Compound, Symmetry, Functional, Result
TiGa2BaO6, "C2/c, monoclinic", r²SCAN, electron band mass 0.69 m0
NpNaS2, "I41/amd, tetragonal", HSE06, computed Eg^dir 1.22 eV